DFT results

Task: estimate the r2SCAN result for an O atom (bonded to 2 In and 1 Zn; 3.41 Å from the defect) at an O vacancy holding two H (charge +2; as one H on metal and a hydroxyl; the missing O was bonded to 2 In and 2 Zn; nearest metals Zn at 1.9 Å, Zn at 2.0 Å, In at 2.3 Å, In at 2.7 Å and Ga at 3.5 Å) in InGaZnO4 (amorphous, low density, 5.24 g/cm³) (remark: such values missed their lab check; a learned potential made the glass).
Answer: quadrupole coupling C_Q of ¹⁷O 6.24 MHz and field-gradient asymmetry η 0.32